Compound; Space group; Case; Theory; Remark; Result
Ta3NbTi2C6; P3m1; neutral Ta vacancy (site 1 of 3), 48-atom cell; r2SCAN; -; "mean outward NN displacement Δr around the defect 0.046 Å; largest host-atom relaxation distance 0.082 Å"
Cr3Pt5; Cmmm, no. 65; -; r2SCAN; -; "longitudinal wave speed cL in a polycrystal 4.456 km s⁻¹; shear sound speed (polycrystalline) 2.233 km s⁻¹; Debye temperature (elastic) 303.6 K"
rhombohedral BiFeO3; R3c, no. 161; Y-for-Bi substitution, 1 in 8; B3LYP; -; "calculated widest band gap in the vicinity of the Fermi level 3.504 eV; calculated ε(lowest unoccupied) − ε(highest occupied) 3.504 eV; total spin moment ms of the cell 0.000 Bohr magnetons; largest single-site spin moment (m_max) 4.020 Bohr magnetons"
In3GaAs4; Amm2, no. 38; Ge-for-In substitution (site 2 of 4), 1 in 12; r2SCAN-L; doubtful: it includes the strain energy of another functional's geometry; substitutional energy 1.19 eV
BaInP; P4/nmm; neutral In-on-Ba antisite, 24-atom cell; LDA; doubtful: the average over energy may be far from the value at the Fermi level itself, and can even change the other way; density of states within about 0.4 eV of the Fermi energy 0.321 states/eV per atom
Li3ClI2; Imm2, no. 44; (100) facet, 4.3 Å film; HSE06; -; surface formation energy 0.11 J m⁻²
HfVS4; P-3m1; -; rVV10; -; "cell parameter a 3.515 Å; unit-cell edge length c 22.83 Å"
Ti2Ru; I4/mmm; (100) surface, 7.6 Å film; HSE06; doubtful: it includes the strain energy of another functional's geometry; surface formation energy 2.64 J m⁻²
Ru2AuAl3; P4/mmm, no. 123; (110) facet, 4.3 Å film; PBEsol; -; surface formation energy 2.03 J m⁻²
SrAu2In; P6_3/mmc, no. 194; neutral In antisite on the Au site, 32-atom cell, from the pure elements; PBEsol; -; formation energy E_f 0.44 eV
Zr6InAl; Pm-3; neutral Al vacancy, 32-atom cell, from the pure elements; SevenNet-l3i5 (machine-learned potential); -; formation energy E_f 2.83 eV
Rb2TeAt6; I4/m, no. 87; (101) facet, 13.5 Å film; r2SCAN; -; electron affinity 4.33 eV